Within PET-MAD-S 1.6 (machine-learned potential), KTlIn2F4 [Pm] (remark: doubtful: the cell and its end members may not have kept one structure) is found to have an energy of mixing from KTl3F4 and KIn3F4 in the Pm structure of -8.771 meV/atom.